HgZn<sub>3</sub>S<sub>4</sub> (P-43m) by HSE06 with spin-orbit coupling where it matters, at 300 K → HSE06 hole DOS mass 1.72 mₑ
MgBeTe<sub>2</sub> (I-42d) by HSE06 with spin-orbit coupling where it matters, at 300 K → HSE06 hole DOS mass 0.68 mₑ
CaCd<sub>2</sub>P<sub>2</sub> (P-3m1) by HSE06 with spin-orbit coupling where it matters, at 300 K → HSE06 hole DOS mass 0.68 mₑ
HgZn<sub>2</sub>S<sub>3</sub> (Cc) by HSE06 with spin-orbit coupling where it matters, at 300 K → HSE06 hole DOS mass 1.26 mₑ